AlGa₂Sb₃Se₉, ultrathin sheet by DFT-HSE06 (remark: doubtful) => ionization energy 5.9 eV
Ba₃ZrHf₂O₉ (space group P4/mmm), -1.5% [001] uniaxial strain by DFT (LDA) => mean transverse strain 0.298 %
Ga₃AlO₆ (space group Cm), -0.75% (010) biaxial strain by GFN1-xTB (tight binding) => energy relative to the unstrained cell 0.947 meV/atom, mean in-plane stress, positive in tension -1.842 GPa
LaAl₂Ge₂ (space group P3̄m1) by LAK => density of states within about 0.2 eV of the Fermi level 0.334 states/eV per atom